Calculated properties

formula  case  theory  remark  result
4H-silicon carbide  carbon vacancies, 4H polytype, quasi-cubic (k) C site, charge +2, no free-carrier scattering, averaged over directions  r2SCAN + T-matrix and Boltzmann transport  this method missed its lab check on dopants that give free carriers; the defect's scattering is probably a little low; rough, as it's largely extrapolated to long waves; a lower structure may have been missed; this charge state may not be the stable one  lattice thermal conductivity at 300 K for a defect concentration of 1 × 10²¹ cm⁻³ 78.0 W m-1 K-1
bare ruthenium(0001)  tetrakis(dimethylamido)hafnium adsorbed on a full inhibitor layer of thiophene (bound by thiophene → C4H4S*; 2.5 per nm²), 1.57 nm² cell  r2SCAN+rVV10  not checked against measurements  E_ads of the molecule (negative = bound) -1.03 eV
β-Si3N4(0001) with 6.0 NH2 and 6.0 NH per nm²  reaction N-SiCl3* + NH3 → N-SiCl2(NH2)* + HCl (co-reactant's ligand exchange; following N-H* + SiCl4 → N-SiCl3* + HCl; the grafted Si is bonded to one NH of the surface), 1.50 nm² cell  r2SCAN+rVV10  this method missed its lab check on barriers  transition-state energy relative to the adsorbed state 0.50 eV; E_TS relative to separated reactants 0.13 eV; reverse activation energy from the adsorbed products 0.98 eV; E_a,overall incl. desorption (largest energy increase from any state to a later one) 1.14 eV
chromium–iodine neutral-atom pair in isolation  lowest electronic state found, head-on collision, by centre-of-mass energy  scalar-relativistic CCSD(T)  not checked against measurements  internuclear separation at closest approach for E = 1 eV 1.927 Å; internuclear separation at closest approach for E = 3 eV 1.841 Å; internuclear separation at closest approach for E = 10 eV 1.660 Å; internuclear separation at closest approach for E = 30 eV 1.423 Å; internuclear separation at closest approach for E = 100 eV 1.134 Å; internuclear separation at closest approach for E = 300 eV 0.872 Å